Simulation summary

HfVS2Se2, neutral missing Hf atom in a sheet, 36-atom cell / HSE06 / mean density of states in a window of roughly ±0.4 eV centred on EF 0.157 states/eV per atom / spin polarization near the Fermi level 11.19 % / total spin magnetic moment of the cell 3.982 μB / largest atomic spin magnetic moment 1.099 μB
Ti2CoAl3 (space group No. 194), Ru atom occupying a Co lattice site, 16.7% Ru / r2SCAN / mean density of states in a window of roughly ±0.4 eV centred on EF 0.635 states/eV per atom / spin polarization near the Fermi level 5.76 % / total spin magnetic moment of the cell 14.7 μB / largest atomic spin magnetic moment 0.779 μB
V2W3N5 (space group No. 187), neutral missing vanadium atom, 40-atom cell / WC / mean density of states in a window of roughly ±0.4 eV centred on EF 0.447 states/eV per atom
Ti3Cu4Al2 (space group P-3m1), Cd substituting for Al, 1 in 8 / PBEsol / mean density of states in a window of roughly ±0.4 eV centred on EF 0.619 states/eV per atom / spin polarization near the Fermi level 13.83 % / total spin magnetic moment of the cell 4.659 μB / largest atomic spin magnetic moment 0.497 μB
La3Bi2Te (space group No. 71), neutral H in an interstitial position, 30-atom cell / r2SCAN / mean density of states in a window of roughly ±0.4 eV centred on EF 0.371 states/eV per atom
Sr2Rh4AgSn3 (space group P-4m2), neutral Ag-on-Rh antisite (site 2 of 3), 30-atom cell / PBEsol / mean density of states in a window of roughly ±0.4 eV centred on EF 0.511 states/eV per atom
A15 Nb3Te / r2SCAN / mean density of states in a window of roughly ±0.4 eV centred on EF 0.512 states/eV per atom
CaCu2Al (space group No. 194), neutral Cu-on-Al antisite, 32-atom cell / HSE06 / mean density of states in a window of roughly ±0.4 eV centred on EF 0.371 states/eV per atom
Mo2GaC MAX phase (space group P63/mmc), Se substituting for C, 1 in 8 / r2SCAN+D3(BJ)-ATM / mean density of states in a window of roughly ±0.4 eV centred on EF 0.508 states/eV per atom
MoPt2 (space group No. 12) / AM05 / mean density of states in a window of roughly ±0.4 eV centred on EF 0.600 states/eV per atom
Zr3NiIrPdAl3 (space group P-6) / TM / mean density of states in a window of roughly ±0.4 eV centred on EF 0.473 states/eV per atom
cubic TiAl3, Ni atom occupying a Ti lattice site, 25% Ni / r2SCAN / mean density of states in a window of roughly ±0.4 eV centred on EF 0.386 states/eV per atom